Calculated properties

trigonal ordered Sn₀.₆Ge₀.₄Se₂ [P-3m1], Pb_Sn center (site 2 of 2), 1/9 substitution | r2SCAN+rVV10 | density of states within about 0.4 eV of the Fermi energy: 0.326 states/eV per atom
tetragonal InAu₄Sr₂Si₃ [P-4m2] | r2SCAN-L | density of states within about 0.4 eV of the Fermi energy: 0.398 states/eV per atom
Ca2Pd2Ag [C2/m], Cd substituting for Ag, 1 in 6 | r2SCAN | density of states within about 0.4 eV of the Fermi energy: 0.342 states/eV per atom
tetragonal Ni₂₃AsSi₈ [P4/mmm] | LDA | density of states within about 0.4 eV of the Fermi energy: 0.567 states/eV per atom
ZrIr [P21/m], neutral Zr-on-Ir antisite (14-fold site), 32-atom cell | HISS | density of states within about 0.4 eV of the Fermi energy: 0.406 states/eV per atom
monoclinic Pd₃ZrGe₃Si [Pm], neutral V_Zr center, 32-atom supercell | r2SCAN+SOC | density of states within about 0.4 eV of the Fermi energy: 0.442 states/eV per atom
tetragonal BiAu₅Mg [P4/mmm] | PBEsol | density of states within about 0.4 eV of the Fermi energy: 0.353 states/eV per atom
AlB2-type ScB₂ [P6/mmm], C_B center, 1/16 substitution | LDA | density of states within about 0.4 eV of the Fermi energy: 0.300 states/eV per atom
monoclinic PtLaGeSi [P2₁/m], Al_Ge center, 1/8 substitution | r2SCAN | density of states within about 0.4 eV of the Fermi energy: 0.353 states/eV per atom
tetragonal SnCoTi₄ [P4/mcc] | r2SCAN | density of states within about 0.4 eV of the Fermi energy: 1.200 states/eV per atom
beta1-Cu3Al [Fm-3m] | WC | density of states within about 0.4 eV of the Fermi energy: 0.274 states/eV per atom
tetragonal AlZn₃Pd₄Sr₂ [P-4m2], neutral V_Zn center (5-fold site), 30-atom supercell | MGGAC | density of states within about 0.4 eV of the Fermi energy: 0.371 states/eV per atom
GaCr₂C MAX phase, Li_Ga center, 1/8 substitution | HSE12s | density of states within about 0.4 eV of the Fermi energy: 0.250 states/eV per atom
TaIrAl [P-62m], neutral Ir-on-Al antisite, 27-atom cell | rev-vdW-DF2 | density of states within about 0.4 eV of the Fermi energy: 0.442 states/eV per atom
Mg7YZn5 [C2] | r2SCAN | density of states within about 0.4 eV of the Fermi energy: 0.300 states/eV per atom
tetragonal Al [I4/mmm], In_Al center, 1/36 substitution | TPSS | density of states within about 0.4 eV of the Fermi energy: 0.379 states/eV per atom
rhombohedral NiB₂VO₆ [R-3], Cr_Ni center, 1/4 substitution | r2SCAN (remark: not the ground state; doubtful: the run may have ended in a false, metastable or unconverged electronic or spin state) | density of states within about 0.4 eV of the Fermi energy: 0.192 states/eV per atom | spin polarization near the Fermi level: 99.99 %
orthorhombic Cu₃La₂Ge [Fmmm], neutral V_La center (next to 8 Cu and 4 Ge), 36-atom supercell | v2-sregTM | density of states within about 0.4 eV of the Fermi energy: 0.664 states/eV per atom
tetragonal Hf₃Te₂ [I4/mmm], Ir_Hf center (10-fold site), 1/15 substitution | r2SCAN+rVV10 | density of states within about 0.4 eV of the Fermi energy: 0.483 states/eV per atom
trigonal Nb₂CSSe [P3m1], N_C center, 1/7 substitution | r2SCAN+SOC | density of states within about 0.4 eV of the Fermi energy: 0.283 states/eV per atom
monoclinic SnPd₅Mg₆ [C2/m], neutral V_Pd center (site 3 of 3), 24-atom supercell | r2SCAN+rVV10 | density of states within about 0.4 eV of the Fermi energy: 0.332 states/eV per atom
monoclinic AuNbZr₆ [C2/m], In_Au center, 1/4 substitution | BEEF-vdW | density of states within about 0.4 eV of the Fermi energy: 1.283 states/eV per atom
trigonal Ir₅Ru₉ [P3m1], Cu_Ir center (site 2 of 5), x_Cu = 20% | PBEsol | density of states within about 0.4 eV of the Fermi energy: 0.847 states/eV per atom
trigonal VTiZrN₃ [P3m1], Ta_Zr center, 1/4 substitution | PBEsol (remark: doubtful: the cells may differ in a second way, such as a distortion that only some of them made, so their differences needn't come from the stated change) | density of states within about 0.4 eV of the Fermi energy: 0.479 states/eV per atom